Calculated properties

Task: estimate the mBEEF result for the AgCu3Al3(11-20) surface (space group R3m) (6.9 Å film).
Answer: near-Fermi-level density of states (DOS, window half-width ≈ 0.2 eV) 0.342 states/eV per atom

Task: estimate the PBEsol result for the (100) surface of LaPd2SbP (space group P4/nmm) (6.7 Å film).
Answer: work function φ 4.1 eV

Task: estimate the HSE06+D3 result for a sheet of Hf2Zr3Se10 (space group C2/m) (1 layer).
Answer: calculated lowest direct band-gap energy E_dir 1.233 eV

Task: estimate the HSE06 result for the CdHg2STe2(100) surface (space group Imm2) (11.2 Å film).
Answer: calculated lowest direct band-gap energy E_dir 1.146 eV

Q: What does BEEF-vdW give for Hf5In3 (space group P4/mmm)?
A: The calculated electronic band gap is 0.0 eV.

Q: What does r2SCAN+SOC give for Ba3Sr5Ca2Zn2 (space group Imm2)?
A: The near-Fermi-level density of states (DOS, window half-width ≈ 0.4 eV) is 1.110 states/eV per atom and the Ba4CaZn–Sr4CaZn mixing energy (P4/mmm endmembers as reference) is -3.639 meV atom⁻¹.

Task: estimate the HSE06 result for MgCu3S2Te2 (space group C2) (remark: doubtful: it includes the strain energy of another functional's geometry).
Answer: Cu2STe–Mg2STe mixing energy (I-42d endmembers as reference) -6.024 meV atom⁻¹

Q: What does PBEsol give for Cu4Mg2SiGeSe3S5 (space group Cm)?
A: The formation energy from the elements is -0.6 eV atom⁻¹.

Q: What does PBEsol give for the GaAlBi2(110) surface (space group I-42d) (4.5 Å film)?
A: The ionisation energy is 4.5 eV.

Q: What does LDA give for a neutral Sn-on-Te antisite (site 4 of 4) in SnGe3Te4 (space group Pm) (32-atom cell, from the pure elements) (remark: doubtful: it includes the strain energy of another functional's geometry)?
A: The energy of formation is 1.4 eV.

Q: What does PBEsol give for HgPbTe2 (space group P4/mmm)?
A: The calculated electronic band gap is 0.0 eV.

Q: What does HSE06 give for the Sc4Ru2ZnGa(11-20) surface (space group R-3m) (6.9 Å film)?
A: The near-Fermi-level density of states (DOS, window half-width ≈ 0.2 eV) is 0.521 states/eV per atom.